Calculated properties

Mn2OsSi (space group Pmmm) (+1.2% biaxial strain in the (100) plane) was studied in DFT (PBEsol) (remark: doubtful), where its distance from osmium to the furthest atom in its first coordination sphere equals 2.523 angstrom and its ε⊥ (normal to the (100) plane) equals -1.048 %.